Simulation summary

AlP2 (Pa-3, No. 205) by DFT-r2SCAN => magnetic moment per atom 0.00 Bohr magnetons per atom